Calculated properties

PET-OMAD-S (machine-learned potential) gives SrMg2Hg6 [Immm, no. 71] (+1.2% biaxial strain in the (001) plane) (remark: doubtful: it relaxed to a cell whose proportions differ from the given one's by over 8%) a total energy per atom referenced to zero strain of 1.041 meV atom⁻¹ and a mean in-plane stress σ∥ (positive = tensile) of 0.554 GPa.

r²SCAN+D3(BJ) predicts that C4H9N [P21/c] (remark: doubtful) has a direction-averaged hole mass mh (harmonic mean) of 3.075 m₀.

PBEsol predicts that Y6FeO12 [R-3] has a cell volume per atom of 12.8 Å³ per atom.

MACE-MPA-0 (machine-learned potential) predicts that HfZr2NbSe8 [I4/mmm, no. 139] has a heat of formation of -0.88 eV/atom.

BEEF-vdW predicts that La2Ni4AlSi3 [P-4m2, no. 115] has a cell volume per atom of 16.7 Å³ per atom.

GW (G₀W₀@PBE) gives CsRbBrI [P4/mmm, no. 123] a calculated minimum vertical band gap of 6.009 eV.

PET-OMat-S+D3(BJ) (machine-learned potential) predicts that CdGa2GeAs4 [I-42m, no. 121] has a polycrystalline shear modulus in the Voigt-Reuss-Hill approximation of 29.97 GPa, a Young's modulus (Voigt–Reuss–Hill average) of 77.22 GPa, a C11 of 89.20 GPa, a C12 of 47.80 GPa, a C13 of 47.67 GPa and a C33 of 82.81 GPa.

PBEsol predicts that Rb2AsSiH [P21/m, no. 11] has a calculated minimum vertical band gap of 0.465 eV.

HSE03 predicts that W3GaC2 [P63/mmc] has a DOS near EF (about ±0.4 eV) of 0.517 states/eV per atom.

vdW-DF-cx gives MnSe2 [P-3m1, no. 164] a magnetic moment of 0.98 μ_B/atom. As measured, MnSe2 (P-3m1) has a saturation moment per atom of 1.3 μB (monolayer, film, approximate, MBE-grown on GaSe-seeded GaAs).

r2SCAN gives Hf3NbZn8 [P3m1, no. 156] a calculated energy gap of 0.00 eV.

HSE06 gives GaAlPAs [Pmm2] a cell volume per atom of 21.6 Å³ per atom.

MS1 predicts that UIrGe2 [Immm, no. 71] has a magnetic moment of 0.51 μ_B/atom.

r²SCAN+D3(BJ)-ATM+SOC gives Li3MgRu4Zn4 [Cm] a cell volume per atom of 13.3 Å³ per atom.

LDA predicts that MoCoNi2Si5 [Imm2] (remark: doubtful: it includes the strain energy of another functional's geometry) has a heat of formation of -0.40 eV/atom.

SCAN+rVV10 predicts that RbCuWO4 [I-4, no. 82] (-1.5% biaxial strain in the (001) plane) has a calculated energy gap of 1.69 eV.

HSE06 gives ScPt6Cd [P4/mmm, no. 123] a cell volume per atom of 15.8 Å³ per atom.

rSCAN gives SrB2S4 [Cccm, no. 66] an electron effective mass m* of 0.60 m₀.

TM gives Sn4GeSiC2 [Pm, no. 6] (at 8 GPa) a DOS near EF (about ±0.2 eV) of 0.237 states/eV per atom.

HSE06 gives GaBr2 [C2/m, no. 12] (at 3 GPa) an optical absorption threshold at 10 per micron of 3.931 eV, a reflectivity at 589 nm of 13.98 %, an index of refraction n for 589 nm light of 2.194, an absorption index k at 589 nm of 0.000, an index of refraction n for 193 nm light of 2.276 and an absorption index k at 193 nm of 1.126.

MACE-MPA-0 (machine-learned potential) gives Ti3VMoN5 [R3m, no. 160] a C44 of 160.2 GPa, a Poisson's ratio (Hill) of 0.294, an isotropic aggregate VP of 8.166 km/s, an aggregate shear-wave velocity VS of 4.410 km/s and an elastic-constant Debye temperature TD of 692.1 K.

HSE06 predicts that LuScSi2 [Amm2, no. 38] has a heat of formation of -0.87 eV/atom.

PBEsol predicts that Fe2CoPtNi2 [P4mm, no. 99] has a bulk modulus of 224 GPa.

rVV10 predicts that NbTe2 [P-6m2] (-3% uniaxial strain along [1-100], other dimensions held) has a calculated energy gap of 0.00 eV. Experimentally, unstrained NbTe2 (C2/m) has a band gap of 0 eV (a metal, no gap).

LAK predicts that ThCuSbO [P4/nmm] (remark: doubtful: it includes the strain energy of another functional's geometry) has a heat of formation of -1.91 eV/atom.

HSE06 gives wurtzite HgS [P63mc] a heat of formation of -0.21 eV/atom. Experiment gives HgS (α, P3121) a formation enthalpy of -58 kJ/mol.

SevenNet-l3i5 (machine-learned potential) gives Au9In3Bi2Sb [R3, no. 146] (at 4 GPa) a cell volume per atom of 22.3 Å³ per atom.

SOGGA predicts that KCrF6 [R-3, no. 148] (spins up-up-down) has a DOS near EF (about ±0.4 eV) of 0.519 states/eV per atom, a spin polarisation near the Fermi level of 32.39 %, a highest spin moment of any atom of 0.978 Bohr magnetons and an energy relative to the ferromagnetically initialized state of 21.24 meV per Cr atom.

MACE-MPA-0 (machine-learned potential) predicts that LaTi2B2 [I4/mmm, no. 139] (remark: without LO-TO splitting) has a highest optical phonon frequency at Γ of 395 cm⁻¹.

HSE06 predicts that Li3BiO4 [I-43m, no. 217] has an optical absorption threshold at 10 per micron of 3.564 eV, a reflectivity at 589 nm of 11.25 %, an index of refraction n for 589 nm light of 2.010, an absorption index k at 589 nm of 0.000, an index of refraction n for 193 nm light of 1.696 and an absorption index k at 193 nm of 0.434.

BEEF-vdW predicts that NbCo [P2/m, no. 10] has a reflectivity at 589 nm of 61.79 %, an index of refraction n for 589 nm light of 3.537, an absorption index k at 589 nm of 4.056, an index of refraction n for 193 nm light of 0.850 and an absorption index k at 193 nm of 2.543.

r2SCAN predicts that Ti3VC2P2 [P-3m1] (+2.4% uniaxial strain along [0001]) has a DOS near EF (about ±0.4 eV) of 0.440 states/eV per atom, a total energy per atom referenced to zero strain of 6.478 meV atom⁻¹ and a longitudinal stress in uniaxial tension (+) or compression (−) of 6.989 GPa.